DFT-r2SCAN run on TiNb2Rh9 (P4/mmm) finished: shortest Nb–Rh distance = 2.71 Å, nearest-neighbour Rh–Rh distance = 2.71 Å, shortest Ti–Rh distance = 2.71 Å
r2SCAN+rVV10 run on C8H14O4 (P1) finished: shortest H–O distance = 0.98 Å, shortest C–H distance = 1.09 Å, shortest C–O distance = 1.23 Å
DFT-r2SCAN run on hexagonal BGeNb₂ (No. 194) finished: shortest Nb–B distance = 2.27 Å, shortest Nb–Ge distance = 2.71 Å
DFT-r2SCAN run on La12Si5Bi (Immm) finished: nearest-neighbour Si–Si distance = 2.39 Å, shortest La–Si distance = 3.06 Å, shortest La–Bi distance = 3.51 Å